Calculated properties

compound, case, method, remark, result
ferroelectric orthorhombic HfO2, "pair made of silicon incorporated on the hafnium sublattice and silicon incorporated on the hafnium sublattice, charge -1, spin 1/2, about C1 symmetry, nucleus: O with 2 Si at 1.69 to 1.81 Å and 1 Hf at 2.53 Å, 1.69 Å from the atom with the most spin", PBEsol on HSE06 geometries, this charge is never the stable one; the electron may be partly the host's own, isotropic ¹⁷O hyperfine coupling a -83.4 MHz; axial ¹⁷O hyperfine coupling b (A∥ = a + 2b) -7.49 MHz; net spin on the atom (in its Voronoi cell) 0.054 electrons
"hydroxylated α-cristobalite SiO2(101) (single silanols, 4.9 OH/nm²)", "band of the skeletal bend at O bonded to C and Ru (mixed with the skeletal bend at Ru bonded to four O; one mode per cell) at the reacting site after the step O-Ru(C5H5)* + HCOOH → O-Ru(O2CH)* + CpH (earlier: RuCp2 binds at O-H and loses Cp as CpH), 1.6 nm² cell", r²SCAN+rVV10, not checked against measurements; the product may have lower forms, "infrared intensity (per cell, field normal to the surface) 18 km/mol"
GaN, "pair made of zinc incorporated on the gallium sublattice and magnesium incorporated on the gallium sublattice, charge 0, spin 1, about Cs symmetry, nucleus: N with 2 Ga at 1.92 Å, 1 Zn at 2.08 Å and 1 Mg at 2.09 Å, with the most spin", HSE06, probably depends on the cell's size, principal ¹⁴N hyperfine value (smallest in size) -3.87 MHz; principal ¹⁴N hyperfine value (middle in size) -5.71 MHz; principal ¹⁴N hyperfine value (largest in size) 39.1 MHz; core-polarization part of the isotropic ¹⁴N hyperfine coupling -15.8 MHz
reaction Mo(N(CH3)2)4(g) + 2 CH3CH2I(g) → Mo(s) + HN(CH3)2(g) + 2 CH2CHI(g) + 2 C2H6(g) + 2 CH2NH(g) + NH3(g), -, CCSD(T) with measured sublimation enthalpies, -, reaction enthalpy at 298 K 0.96 eV
amorphous In-Ga-Zn-O (In:Ga:Zn = 2:1:2), "O atom (bonded to 2 In, 1 Ga and 1 Zn at 1.82 to 2.40 Å), defect-free, quenched sample 7", r²SCAN with semicore states, such values missed their lab check; a learned potential made the glass, quadrupole coupling C_Q of ¹⁷O -3.17 MHz
In2O3 with an amorphous structure, "In atom (bonded to 6 O; 3.97 Å from the defect) at an O vacancy holding one H (charge -1; as H on metal; the missing O was bonded to 3 In; nearest metals In at 1.7 Å, In at 1.9 Å, In at 2.2 Å, In at 3.3 Å and In at 3.7 Å)", LAK on r²SCAN geometries, "such values missed their lab check, which had only other elements; a learned potential made the glass; the structure isn't a minimum in HSE06; it may ionize in a larger cell; metals trap two of the electrons, and in HSE06 such forms are almost never as stable as charge +1", quadrupole coupling C_Q of ¹¹⁵In 185 MHz
reaction Rh(EtCp)* + O* → Rh(cyclo[C(CHCH3)CHCHCHCH])* + OH* on Rh(100), -, harmonic transition-state theory on r²SCAN+rVV10//rev-vdW-DF2, "the same calculation in rev-vdW-DF2 missed its lab check on barriers; an adsorbate's ring lies on the surface, and has nearly left its metal; the barrier may be too low, as DFT didn't follow the whole path", "log10 of the backward rate constant in s⁻¹ (300 °C, per site at unit coverages) -1.3"
Ni substituting for Mo at the coincidence interface of tetragonal MoSi2(110) with Ti-terminated TiN(111), "one solute atom per 0.71 nm², matched at 4:9 surface cells, rotated by 0.1°, TiN strained by 0.9% and 0.6%", RPBE, "not checked against measurements; an idealized interface, with no sites tried inside the TiN", segregation energy from a substitutional site in bulk MoSi2 (negative if bound) (most stable site) -2.02 eV